Simulation summary

According to r2SCAN, the InAlP₂(110)–Pb interface has an interface energy of 0.61 J/m^2.